DFT results

bare cubic TaN(100), distorted, surface Ta atom (bonded to 5 N, and to N of the adsorbate; 0.4 Å below the adsorbate-free surface's top heavy atom; one of 2 alike) beside intact adsorbed W(NtBu)2(NMe2)2, coverage 0.65 per nm²
functional: PBEsol ΔSCF on r2SCAN+rVV10 geometries
remark: its lab check passed, but had no case like this; the thin slab distorts; the surface is metastable, as it has a lower form; the slab is probably too thin, so it may be 0.4 eV off; at best metastable, as a reacted form is lower; a bond of the surface opens
E_B(Ta 4f7/2) − E_B(substrate Ta 4f7/2): -0.21 eV